{"formula": "ordered Sc2Se2.5S0.5", "sg": "Fdd2", "xc": "vdW-DF3-opt2", "remark": "doubtful: it includes the strain energy of another functional's geometry", "energy of mixing from Sc2S3 and Sc2Se3 in the Fddd structure [meV/atom]": 2.479}